- O segregated at the Σ3 (111)[1-10] symmetric tilt grain boundary in fcc Rh, lowest-energy site, one solute atom per 0.75 nm²: DFT (r2SCAN) nearest Rh neighbor distance of the O solute 1.91 Å, Bader charge of the O solute -0.87 e, volume of the Voronoi polyhedron around the O solute 10.3 Å³
- amorphous InGaZnO_x (In/Ga/Zn molar ratio 4/2/3), O atom (bonded to 1 In, 1 Ga and 2 Zn; 2.61 Å from the defect) at an O vacancy holding one H (charge +1; as H on metal; the missing O was bonded to 2 In and 2 Ga; nearest metals Ga at 1.8 Å, Ga at 2.1 Å, In at 2.5 Å, In at 2.5 Å and Zn at 3.2 Å): LAK on r2SCAN geometries (remark: such values missed their lab check; a learned potential made the glass) C_Q (e²qQ/h) of ¹⁷O 3.89 MHz
- alpha-quartz SiO2 (P3221), C on O's site next to interstitial F, in its lowest form at each charge: DFT (r2SCAN) (remark: not checked against measurements) relaxation volume of the defect with charge 0 18.5 Å³
- HfRh (Pm-3m), r2SCAN structure: LAK (remark: the lattice has imaginary phonons at 295 K in one or more functionals) ballistic-limit conductance per cross-sectional area, current crossing the (001) plane 1.10 ×10¹⁵ S/m², ballistic-limit conductance per cross-sectional area, current crossing the (110) plane 1.21 ×10¹⁵ S/m², ballistic-limit conductance per cross-sectional area, current crossing the (111) plane 1.26 ×10¹⁵ S/m²
- polar orthorhombic (Pca21) HfO2 with Yb on 6.25% of the cation sites and compensating vacancies on 1.56% of the O sites, stress-free, single Hf30Yb2O63 special quasirandom structure, collective polarization reversal through the Pbcm intermediate with oxygen crossing the cation planes: r2SCAN+rVV10 (remark: 4f levels left out) saddle-point volume per cation site 32.64 Å³, calculated electronic band gap (at the transition state) 3.7 eV
- CH2CC adsorbed on the Ni/Si-terminated NiSi(111) surface: rev-vdW-DF2 nearest-neighbour C_ads–Si_surf distance 1.88 Å, nearest-neighbour C_ads–Ni_surf distance 2.12 Å, max. C-C bond length (adsorbate) 1.47 Å, internal C-H bond length of the adsorbate 1.10 Å
- Si(100)-(2×1), with one Cl on each dimer atom, reaction Cl* + B2H6 → H* + B2H5Cl, 1.18 nm² cell, gas at 10 Pa: transition-state theory on HSE06-D3(BJ)//r2SCAN+rVV10 (remark: r2SCAN+rVV10 missed its lab check on sticking probabilities) log10 of the site-normalized net reaction rate in s⁻¹ at 150 °C, with competing channels neglected -18.6, log10 of the site-normalized net reaction rate in s⁻¹ at 250 °C, with competing channels neglected -14.8, log10 of the site-normalized net reaction rate in s⁻¹ at 350 °C, with competing channels neglected -12.2, log10 of the site-normalized net reaction rate in s⁻¹ at 450 °C, with competing channels neglected -10.3
- wurtzite GaN (P6_3mc, #186), Co in an interstitial position (Co_i), charge +2, spin 3/2, about C3v symmetry, nucleus: N with 4 Ga at 1.98 to 2.00 Å, 2.41 Å from the atom with the most spin, mean of 3 alike: r2SCAN on HSE06 geometries (remark: in a test radical the isotropic part was over 25% off the all-electron value) a_iso(¹⁴N) 5.53 MHz, ¹⁴N anisotropic hyperfine constant b (A∥ = a + 2b) 1.27 MHz
- Mo(C6H6)2 on the (110) surface of molybdenum: optB88-vdW//rev-vdW-DF2 (remark: the same calculation in rev-vdW-DF2 missed its lab check) adsorption energy, with more negative values meaning stronger binding -1.88 eV, formation energy, ΔE_form, using solid Mo, CH4 gas and H2 gas as references 12.27 eV
- a-Al2O3 with a surface OH coverage of 7.2 per nm², reaction [C4H12NSi]* + Mo(PhEt)2 → [C4H12NSi]Mo(PhEt)* + PhEt (Mo(PhEt)2 = bis(ethylbenzene)molybdenum) at a full inhibitor layer of bis(dimethylamino)dimethylsilane (bound by SiMe2(NMe2)2 + H* → SiC4H12N* + C2H7N; 1.8 per nm²), less one molecule per cell,, supercell area 1.11 nm², p_gas = 10 Pa: transition-state theory on rev-vdW-DF2//r2SCAN+rVV10 (remark: not checked against measurements; crowded by its periodic images; from a constrained structure, not a true saddle; one patch of a glass that a learned potential made; the slab has a lower form; with estimated vibrations) log10(k/s⁻¹) from the adsorbed state at 250 °C -16.3
- Nd-doped Pbcn HfO2 (6.25 cat.% Nd) with compensating O vacancies on 1.56% of O sites, no applied stress, one SQS realization with cell contents Hf30Nd2O63: HSE06 on r2SCAN+rVV10 geometries (remark: not checked against measurements; 4f levels left out) calculated electronic band gap (counting any defect levels) 4.9 eV
- an O vacancy near the interface of SiO2 on Si(110), 0.9 Å into the amorphous SiO2 from interface 2, at a site bonded to 2 Si, Fermi level at the VBM of Si, against O2 molecules: DFT (r2SCAN) (remark: one site in one model; not checked against measurements) formation energy (q = 0) 5.21 eV